[HSE06@PBE] YLuO3 (P3m1), +1.5% biaxial strain in the (0001) plane: calculated smallest direct gap = 5.730 eV
[DFT-PBE] GeSnS3Se (P3m1), in the unit cell of TiSnS3Se: calculated smallest direct gap = 0.790 eV